First-principles data

The (010) surface of Rb2NaMnO4 (space group P21/m) (8.9 Å film) was studied in DFT (r2SCAN), where its conduction band minimum below the vacuum level equals 2.64 eV.
Within DFT (r2SCAN), a (100) slab of Rb2MgCl2Br2 (space group I4/mmm) (10.0 Å thick) is found to have a conduction band minimum below the vacuum level of 1.41 eV.
Within r2SCAN+rVV10, a (11-20) slab of CoPbO6At (space group P312) (7.8 Å thick) is found to have a conduction band minimum below the vacuum level of 5.94 eV.
The (11-20) surface of CsRbAuCl (space group R3m) (9.6 Å film) was studied in DFT-PBEsol, where its conduction band minimum below the vacuum level equals 1.83 eV.
The (100) surface of SrTeF6 (space group C2/m) (8.9 Å film) was studied in mBEEF, where its conduction band minimum below the vacuum level equals 2.58 eV.
Within r2SCAN+SOC, a (100) slab of ordered LaP0.8Sb0.2 (space group C2/m) (12.4 Å thick) is found to have a conduction band minimum below the vacuum level of 2.76 eV.
Within HISS, a (10-10) slab of AlSiO3 (space group P-31m) (4.1 Å thick) is found to have a conduction band minimum below the vacuum level of 1.81 eV.
Within DFT-PBEsol, a (11-20) slab of Cd2In2O5 (space group R3m) (3.5 Å thick) is found to have a conduction band minimum below the vacuum level of 4.91 eV.